transition-state theory on rev-vdW-DF2//r2SCAN+rVV10 predicts that Hf(NO3)4 adsorbed on a full inhibitor layer of acetic acid (bound by AcOH + OH* → C2H3O2* + H2O; 6.7 per nm²) on amorphous HfO2 with 6.7 OH per nm² (1.19 nm² cell, gas at 10 Pa) (remark: not checked against measurements; one patch of a glass that a learned potential made; with estimated vibrations) has a log₁₀ of the equilibrium fractional surface coverage of the undissociated molecule at 250 °C, reactions excluded of -2.4. r2SCAN+rVV10 gives H2 adsorbed on TiN(111), with a full layer of O in the places of the next N, and H on one O in three, carrying the product of O-H* + MoCp2H2 → O-MoH(C5H5)2* + H2 (supercell area of 0.93 nm²) (remark: the precursor's own reaction is doubtful; the reference surface relaxed to a lower form) a Δμ per cell on adsorption (positive for positive end outward) of -0.03 e Å, a ΔWF upon adsorption of 0.05 eV, a ZPVE contribution to the adsorption energy of 0.07 eV and a harmonic adsorption entropy at 250 °C and 1 bar of -82 J/(mol K). RPBE//r2SCAN+rVV10 gives the reaction Ru(acac)3 → C15H20O6Ru* + H* (by C-H scission; Ru(acac)3 = tris(acetylacetonato)ruthenium) on clean W(110) surface (supercell area of 1.48 nm²) (remark: not checked against measurements) a ΔE_rxn (separated reactants → adsorbed products, surface annealed) of -1.20 eV. r2SCAN+rVV10 gives H2O adsorbed on a full inhibitor layer of (dimethylamino)dimethyl(octyl)silane (bound by SiMe2(nOct)(NMe2) + H* → SiC10H23* + C2H7N; 2.8 per nm²) on OH-terminated amorphous SiO2 (4.1 OH nm⁻²) (supercell area of 1.45 nm²) (remark: one patch of a glass that a learned potential made; the reference surface relaxed to a lower form; the slab has a lower form) a Δμ per cell on adsorption (positive for positive end outward) of -0.17 e Å, a ZPVE contribution to the adsorption energy of 0.07 eV and a harmonic adsorption entropy at 250 °C and 1 bar of -122 J/(mol K).